| Compound | Symmetry | Method | Average volume per atom [Å^3/atom] |
|---|---|---|---|
| TaRh2In | Fm-3m | r2SCAN | 16.2 |